Al2SbAs (P-4m2, #115), Li_Al defect, alloy with an ordered atomic arrangement by r2SCAN+rVV10 => number of unpaired electrons in the -1 charge state 1, number of unpaired electrons in the -2 charge state 0.0, Li site-projected magnetic moment inside the PAW augmentation sphere, defect charge -1 0.01 μ_B